{"formula": "MnCo2As2", "sg": "P-3m1", "xc": "BEEF-vdW", "magnetization M [μB per atom]": 0.71}
{"formula": "GeTiTe3", "sg": "#148", "xc": "rMS-RPBEl", "magnetization M [μB per atom]": 0.11}
{"formula": "CoPd2", "sg": "#71", "xc": "rMS-RPBEl", "magnetization M [μB per atom]": 0.91}
{"formula": "Mn6FeCo5", "sg": "#71", "xc": "r2SCAN meta-GGA", "remark": "doubtful: the cell isn't fully relaxed", "magnetization M [μB per atom]": 1.92}
{"formula": "Fe2HfSi2(0 1 0) surface", "sg": "#57", "case": "13.9-Å-thick slab", "xc": "r2SCAN meta-GGA", "remark": "doubtful", "magnetization M [μB per atom]": 0.00}
{"formula": "CoNi2Al2", "case": "(001) film, about 7 Å thick (on the ordered crystal's own axes), with Ag for the outermost Ni", "xc": "GGA-PBEsol", "magnetization M [μB per atom]": 0.06}
{"formula": "LaCrOSe2", "sg": "C2/m", "case": "(010) surface, 3.9 Å film", "xc": "r2SCAN meta-GGA", "magnetization M [μB per atom]": 0.60}
{"formula": "PrSn3", "case": "(111) film, about 8 Å thick", "xc": "DFT-LDA", "magnetization M [μB per atom]": 0.57}